At the r2SCAN+rVV10 level, the coincidence interface of Ru(0001) with TiN(001) (matched at 16:11 surface cells, rotated by 4.3°, TiN strained by 3.1% and -0.2%) (remark: the same calculation in r2SCAN missed its lab check; an idealized interface) shows a Wad of 2.77 J m-2. At the rev-vdW-DF2 level, the reaction C5H6* → C5H5* + H* on the Ru(10-11) surface (remark: not checked against measurements) shows a reaction energy with each species adsorbed separately of -0.66 eV. According to r2SCAN+rVV10, the etch step (*Ge)(*Si)(*SiF)SiF + HF(g) → (*Ge)(*SiF)SiF2 + *SiH (HF breaking the Si-Si back bond; Ge in place of one of the site's Si neighbours) on fluorine-passivated Si(100)-2×1 surface with one fluorine atom on each dimer atom (1.18 nm² cell) has a difference in outward supercell dipole between the transition state and the starting surface (TS minus surface) of 0.05 e Å, a q_Hirshfeld(reacting F, TS) of -0.06 e, a q_Hirshfeld(reacting H, TS) of 0.10 e and a μ⊥(products adsorbed) − μ⊥(initial surface) per cell, positive toward the vacuum of -0.02 e Å. According to DFT (r2SCAN), a Ga atom (bonded to 5 O; to 4 O without the defect; 2.45 Å from the defect) at interstitial H (charge +1; as a hydroxyl; nearest metals Ga at 2.4 Å, Ga at 2.4 Å, Ga at 2.7 Å, Ga at 2.8 Å and Ga at 3.2 Å) in amorphous In-Ga-Zn-O (In:Ga:Zn = 1:2:1) (remark: not checked against measurements; a learned potential made the glass; includes a lasting rearrangement of the glass; without the cell's charged background, about 0.2 eV higher per unit of positive charge; with the core hole its sign may differ) has a Ga 1s binding energy shift in the initial-state approximation, relative to the Ga mean in the pristine film of -0.16 eV and a defect-induced initial-state shift in the Ga 1s binding energy of the same atom of 0.01 eV. At the DFT (r2SCAN) level, a vacancy–Ge defect pair (V_{O}–Ge_{Zr}) in monoclinic zirconia (P2_1/c) (in its lowest form at each charge) (remark: not checked against measurements) shows a relaxation volume ΔV_rel of the +2 charge state, Fermi energy at the valence band edge of -3.5 Å³, a relaxation volume (charge state +2, electron reservoir at the CBM) of -3.2 Å³, a dΔE_f/dε for (001) in-plane biaxial strain (positive in tension), q = +2, εF = 0 at the VBM of 158 meV/% and a strain coefficient of the formation energy for uniaxial stress along [100], tension positive, charge state q = +2, EF = VBM of 79 meV/%. At the DFT (PBEsol) level, a B1-MgO/B1-BeO (110) superlattice (7 and 1 cation planes in turn, stress-free, space group Pm, pseudocubic axes a ≤ b, single domain at 0 K and fixed strain) (remark: not checked against measurements; r2SCAN+rVV10 misses the rise in permittivity seen in real (Be,Mg)O films) shows an out-of-plane εr between E = ±1 MV/cm of 9.45, a P(1 MV/cm) − P(0) normal to the layers of 0.75 μC/cm2 and an energy-storage density W at E = 1 MV/cm (E ⊥ layers) of 0.37 J/cm³. At the hybrid DFT (HSE06) level, tetragonal CaNiGe (P4/nmm) (r2SCAN structure) shows an areal ballistic conductance for transport normal to the (001) plane of 0.354 ×10¹⁵ S/m², an areal ballistic conductance for transport normal to the (100) plane of 0.733 ×10¹⁵ S/m², an areal ballistic conductance for transport normal to the (110) plane of 0.739 ×10¹⁵ S/m², an areal ballistic conductance for transport normal to the (101) plane of 0.660 ×10¹⁵ S/m² and an areal ballistic conductance for transport normal to the (111) plane of 0.692 ×10¹⁵ S/m². At the HSE06-D3//r2SCAN+rVV10 level, SiHMe3 adsorbed on fluorinated monoclinic HfO2(001), with 7.6 bridging F per nm² (coverage 0.95 per nm², intact) (remark: not checked against measurements; one of several forms of this termination; the surface is metastable, as it has a lower form) shows an electronic adsorption energy ΔE_ads, exothermic negative of -0.97 eV. At the ωB97M-V//ωB97X-D3(BJ) level, the gas-phase dissociative ionization e⁻ + CHF2CN → CF2CN⁺ + H + 2 e⁻ (parent molecule: difluoroacetonitrile) shows a thermochemical threshold at 0 K of 13.50 eV. At the hybrid DFT (HSE06) level, interstitial N in beta-Ga2O3 (C2/m) (in its lowest form at each charge) (remark: not checked against measurements) shows a formation enthalpy change ΔHf of the defect (q = -1, EF = E_VBM) at -1.5% hydrostatic volumetric strain of 156 meV, a formation enthalpy change ΔHf of the defect (q = -1, EF = E_VBM) at +1.5% hydrostatic volumetric strain of -146 meV, a change in defect formation energy at -2% biaxial strain in the (001) plane for charge state -1, with the Fermi level at the VBM of 170 meV, a change in defect formation energy at +2% biaxial strain in the (001) plane for charge state -1, with the Fermi level at the VBM of -215 meV, a ΔEf (q = -1, EF = E_VBM) at -1% strain under uniaxial stress along [100] of -7 meV and a ΔEf (q = -1, EF = E_VBM) at +1% strain under uniaxial stress along [100] of 14 meV. At the DFT (r2SCAN) level, wurtzite Al0.75Sc0.25N containing 8.33 at.% yttrium relative to total cations (stress-free, one quasi-random Al32Sc12Y4N48 cell) (remark: the same calculation in r2SCAN+rVV10 missed its lab check) shows a basal-plane high-frequency permittivity ε∞,11, 3 ∥ c of 5.02 and a high-frequency dielectric constant parallel to the c axis of 5.20. According to rev-vdW-DF2//r2SCAN+rVV10, the reaction MoO2Cl2 → MoOCl2* + O* at a full inhibitor layer of ethanol (bound by EtOH → C2H5O* + ½ H2; 5.9 per nm²) on Mo(110) (clean surface) (1.54 nm² cell) (remark: not checked against measurements; the inhibitors move aside, over an unknown barrier) has an E(adsorbed products) − E(separated reactants) of -3.42 eV. At the ωB97M-V/SMD//B3LYP-D4 level, Si-Si bond cleavage in SiH(OH)2-SiH3 (a cluster model of silicon) by OH⁻ in aqueous solution (3 further explicit waters, etchant at 1 mol/L, associative path) (remark: this method missed its lab check; the change with temperature is unreliable) shows a Δ‡G at 80 °C (greatest increase from the reactants or any preceding local minimum) of 39.6 kJ mol⁻¹ and a log10 of the per-bond transition state theory rate in s⁻¹ at 80 °C in 1 M etchant of 7.0. According to HSE06 on r2SCAN geometries, an O atom (bonded to 2 In and 1 Zn; 2.97 Å from the defect) at interstitial H (charge +1; as a hydroxyl; nearest metals Zn at 2.3 Å, In at 2.5 Å, In at 2.6 Å, Ga at 2.8 Å and Zn at 3.0 Å) in amorphous InGaZnO4 (a-InGaZnO4) (remark: such values missed their lab check; a learned potential made the glass) has a C_Q(¹⁷O) of 5.97 MHz. According to ωB97X-D3(BJ), gaseous WH5⁺ (triplet, rearranged, cation of: tungsten pentahydride) has a zero-point energy of 0.991 eV, a lowest harmonic vibrational frequency of 223 cm⁻¹ and a harmonic wavenumber of the highest-frequency mode of 3198 cm⁻¹. According to HSE06 on r2SCAN geometries, an In atom (bonded to 5 O; 3.83 Å from the defect) at an O vacancy holding one H (charge +1; as H on metal; the missing O was bonded to 3 In; nearest metals In at 2.0 Å, In at 2.5 Å, Zn at 2.8 Å, In at 2.9 Å and In at 3.3 Å) in amorphous In-Ga-Zn-O (In:Ga:Zn = 4:2:3) (remark: such values missed their lab check, which had only other elements; a learned potential made the glass) has a ¹¹⁵In nuclear quadrupole coupling constant (C_Q) of 373 MHz. At the LAK + Boltzmann transport with a constant mean free path level, tetragonal Pd5AlI2 (I4/mmm) (r2SCAN structure) (remark: the same calculation in r2SCAN missed its lab check; without dispersion, so weakly bound layers or chains may lie too far apart; so anisotropic that a polycrystal's value can lie far from the mean) shows a low-field Hall coefficient R0 for H ∥ a at T = 295 K of -3.19 ×10⁻¹⁰ m³/C, a weak-field ordinary Hall constant at 295 K for a c-axis field (positive if hole-like) of -4.06 ×10⁻¹⁰ m³/C and an ordinary RH at 295 K (low-field limit, directional average, negative if electron-like) of -3.48 ×10⁻¹⁰ m³/C. At the DFT (r2SCAN) level, a substitutional As impurity at the C site (As_{C}) in zinc-blende silicon carbide (charge +1) shows a diagonal element of the isotropic on-site force-constant matrix of As of 26.9 eV/Å². At the r2SCAN+rVV10 level, polar orthorhombic (Pca21) ZrO2 with Zn on 3.12% of the cation sites and compensating vacancies on 1.56% of the O sites ((111) film at -2% biaxial strain, one quasi-random Zr31ZnO63 cell) shows a Born effective charge Z* of Zn (average) of 2.43 e, a Born effective charge Z* of Zr (average) of 5.35 e and a Born effective charge Z* of O (average) of -2.67 e. According to r2SCAN+rVV10, a short-circuited Pd(001)/BaTiO3(001)/Pd(001) capacitor with a tetragonal P4mm film (17 cation planes thick, ending in TiO2, fcc Pd strained to fit the film, abrupt single-domain model) (remark: not checked against measurements; carriers spilled into the film in r2SCAN+rVV10, so barriers and fields reflect a pinned band edge, not the interface) has a zero-field out-of-plane polarisation of the structure at the centre of the film of 26.0 μC/cm2 and an electric displacement field (D) at the film midplane of 25.0 μC/cm2. At the PBE0-D3(BJ)/SMD//B3LYP-D4 level, the aqueous cleavage of the Si-O bond of Si(OH)-O at a corner of the cube Si8O12, whose other corners bear H (a cluster model of SiO2) by OH⁻ (3 further explicit waters, etchant at 1 mol/L, associative path) (remark: this method missed its lab check) shows a Δ‡G at 25 °C (greatest increase from the reactants or any preceding local minimum) of 73.0 kJ mol⁻¹ and a log10 of the per-bond transition state theory rate in s⁻¹ at 25 °C in 1 M etchant of 0.0. At the rev-vdW-DF2 level, vanadium on W's site in free-standing monolayer WSe2 (2H) under 2% biaxial compression (remark: a lower bound, as the guest's own compounds aren't counted; not checked against measurements) shows a ΔEf, neutral charge state, W-rich, V supplied by bcc V of -0.24 eV and a ΔEf, neutral charge state, Se-rich, V supplied by bcc V of -1.69 eV. According to a collision-limit estimate on CCSD(T)//PBE0-D3(BJ), the gas-phase reaction GeMe3(StBu) → GeMe3 + StBu (remark: not checked against measurements) has a log10 of the upper limit to the high-pressure-limit rate constant (s⁻¹) at 200 °C of -17.3, a log10 of the upper limit to the high-pressure-limit rate constant (s⁻¹) at 300 °C of -10.9 and a log10 of the upper limit to the high-pressure-limit rate constant (s⁻¹) at 400 °C of -6.4. According to ωB97M-V//ωB97X-D3(BJ), the gas-phase protolysis WH2Cp2 + N2H4 → WH2(NH2NH)Cp + CpH (remark: this method missed its lab check on transition metals' reaction enthalpies) has a H(products) − H(reactants) at 298 K of 130.1 kJ mol⁻¹, a molar Gibbs energy change on reaction at 100 °C and a pressure of 1 bar of 118.9 kJ mol⁻¹, a molar Gibbs energy change on reaction at 200 °C and a pressure of 1 bar of 115.5 kJ mol⁻¹, a molar Gibbs energy change on reaction at 300 °C and a pressure of 1 bar of 112.0 kJ mol⁻¹ and a molar Gibbs energy change on reaction at 400 °C and a pressure of 1 bar of 108.5 kJ mol⁻¹.